Calculated properties

1. Ta2TiMoSi4 [Pmm2], -1% uniaxial strain along [010]: DFT-HSE06 computed energy band gap 0.00 eV
2. monoclinic C3H4I2O2 [#14], pressure: 1.5 GPa: MS-B86bl computed energy band gap 3.01 eV
3. hexagonal NbC [#187]: PBEsol+SOC computed energy band gap 0.00 eV; vs experiment: NbC (NaCl type, Fm-3m): band gap = 0 eV (a metal, no gap)
4. tetragonal PbTiBa2O6 [#123], lattice fixed to that of Ba2TiRuO6: DFT-PBEsol computed energy band gap 0.73 eV
5. tetragonal CuCd5 [#123]: TM computed energy band gap 0.00 eV
6. triclinic C4Cl4S3 [#2], (001) biaxial strain, ε = +0.75%: HSE06+D3 computed energy band gap 3.23 eV
7. In4NP2Sb [P3m1], P3m1 order with 40% unlike pairs: DFT (LDA) computed energy band gap 0.00 eV
8. triclinic C3H5NSe2 [#2], lattice fixed to that of C3H5NS2: r2SCAN+D3(BJ) computed energy band gap 2.34 eV